r2SCAN meta-GGA run on Lu2(CN2)3 (No. 167) finished: second-order elastic constant C11 = 85.5 GPa, second-order elastic constant C12 = 54.6 GPa, second-order elastic constant C13 = 76.2 GPa, second-order elastic constant C33 = 319 GPa, second-order elastic constant C44 = 24.5 GPa, second-order elastic constant C14 = 2.4 GPa
r2SCAN meta-GGA run on TiNi3Ga2 (No. 164) finished: second-order elastic constant C11 = 285 GPa, second-order elastic constant C12 = 140 GPa, second-order elastic constant C13 = 115 GPa, second-order elastic constant C33 = 310 GPa, second-order elastic constant C44 = 49.9 GPa, second-order elastic constant C14 = 34.4 GPa